Computed values

r2SCAN+rVV10 run on LaMgAuTe3 (space group P21/m) finished: bulk modulus B = 44 GPa
r2SCAN run on intermetallic Sc₂ZrGa₄ (space group I4/mmm) finished: E_form = -0.6 eV per atom
r2SCAN run on EuSnTeO₆ (space group P312) finished: O 2p partial density of states at the Fermi level per eV per O atom = 0.020
r2SCAN run on potassium mercury fluoride KHgF₄ (space group I4/mcm) finished: average Bader charge of K = 0.91 e, average Bader charge of Hg = 1.61 e, average Bader charge of F = -0.63 e
r2SCAN run on potassium calcium fluoride K₃CaF₆ (space group P2₁/c) finished: average Bader charge of K = 0.90 e, average Bader charge of Ca = 1.66 e, average Bader charge of F = -0.72 e
r2SCAN run on intermetallic LaAu₃Zn₂ (space group Cmcm) finished: Drude plasma energy ħΩ_p = 3.68 eV, root-mean-square Fermi velocity = 5.32 ×10⁵ m/s, product of electrical resistivity ρ and carrier mean free path λ = 22.0 ×10⁻¹⁶ Ω m², lowest Drude plasma frequency = 3.44 eV, largest principal value of ωp = 3.94 eV, electrical resistivity times electron mean free path (ρ·λ) for transport along the best axis = 19.9 ×10⁻¹⁶ Ω m²
r2SCAN run on aluminum chromium selenide AlCr₄Se₈ (space group F-43m) finished: Al 3p partial density of states at the Fermi level per eV per Al atom = 0.005, Cr 3d partial density of states at the Fermi level per eV per Cr atom = 0.71, Se 4p partial density of states at the Fermi level per eV per Se atom = 0.70
r2SCAN run on strontium tin nitride Sr₆Sn₅N₂ (space group Pmmn) finished: volume = 30 Å³/atom
r2SCAN run on intermetallic LaInGa (space group Imma) finished: shortest Ga–Ga bond length = 2.50 Å, nearest-neighbour In–Ga distance = 2.62 Å, nearest-neighbour La–Ga distance = 3.37 Å
r2SCAN+U run on BaYCoMnO5 (space group Cm) finished: volume = 13 Å³/atom
r2SCAN+rVV10 shifted to the HSE06 gap run on CsAuS2 (space group P4/mbm) finished: long-wavelength index of refraction = 2.43, electronic dielectric constant = 5.92, refractive index n (λ = 589 nm) = 2.71, long-wavelength Δn = 0.671, optical birefringence at 589 nm = 0.962, direct absorption onset at α = 1 μm⁻¹ = 2.56 eV
r2SCAN+rVV10 run on KMnScTe3 (space group Cmcm) finished: average Bader charge of K = 0.81 e, average Bader charge of Mn = 0.86 e, average Bader charge of Sc = 1.70 e, average Bader charge of Te = -1.12 e
r2SCAN run on Hf4Ge2CN (space group P-3m1) finished: EFG Vzz (N) = -0.26 ×10²¹ V/m², EFG asymmetry parameter η at the N site = 0.00, abs(CQ) for N = 0.127 MHz, N NQR frequency ν_NQR (highest line) = 0.095 MHz
r2SCAN run on intermetallic Ca₃Pd₄Ga₇ (space group C2/m) finished: elastic stiffness constant C44 = 38.8 GPa, elastic stiffness constant C55 = 26.4 GPa, elastic stiffness constant C66 = 29.8 GPa, elastic stiffness constant C15 = -5.5 GPa, elastic stiffness constant C25 = -4.5 GPa, elastic stiffness constant C35 = 4.5 GPa
r2SCAN+rVV10 run on calcium gadolinium telluride CaGd₂Te₄ (space group P2/m) finished: occupation n_5d per Gd atom = 1.9, occupation n_4f per Gd atom = 7.1, centroid of the occupied Gd 4f PDOS (E_VBM = 0) = -5.21 eV, occupation n_5s per Te atom = 1.7, centroid of the occupied Te 5s PDOS (E_VBM = 0) = -10.36 eV, occupation n_5p per Te atom = 4.8
r2SCAN run on YZn3Ga2 (space group C2/m) finished: real permittivity ε′ at 633 nm = 1.0, Im(ε) at 633 nm = 29